Calculated properties

We ran PET-OMat-S+D3(BJ) (machine-learned potential) on O2 Pb1 Sn1 (P4mm, tetragonal) and found that its shear modulus (VRH average) is 25.26 GPa and its aggregate Young's modulus Y (VRH) is 61.83 GPa.